Computed values

| compound | space group | method | result |
|---|---|---|---|
| antiperovskite La3InN | Pm-3m | r²SCAN+rVV10 | mean Bader basin volume (La) 25.1 Å³; mean Bader basin volume (In) 43.8 Å³; mean Bader basin volume (N) 15.0 Å³ |
| Ti2ZnGa3 | Cmmm | r2SCAN meta-GGA | mean Bader basin volume (Ti) 11.4 Å³; mean Bader basin volume (Zn) 15.2 Å³; mean Bader basin volume (Ga) 17.7 Å³ |
| SrCa2F6 | I4/mmm | r2SCAN meta-GGA | mean Bader basin volume (Sr) 15.8 Å³; mean Bader basin volume (Ca) 11.6 Å³; mean Bader basin volume (F) 14.9 Å³ |
| Sc8Ta | I4/mmm | r2SCAN meta-GGA | mean Bader basin volume (Sc) 20.4 Å³; mean Bader basin volume (Ta) 51.7 Å³ |